compound, case, theory, remark, "ΔE_seg for the preferred segregation site, vs an interstitial site in bulk MoSi₂ (<0 = bound) [eV]"
interstitial F at the coincidence interface of tetragonal MoSi2(110) with O-terminated α-quartz SiO2(0001), "one solute atom per 1.59 nm², matched at 9:7 surface cells, rotated by 19°, SiO2 strained by 4.4% and 4%", r2SCAN meta-GGA, "not checked against measurements; an idealized interface, with no sites tried inside the SiO2; the partner has distorted", -6.72